Y3BiS4Se2 in Pm
functional: rVV10
bulk modulus: 35 GPa

Au2CdSiS4 in #121
functional: HSE06
volume: 22.0 A^3/atom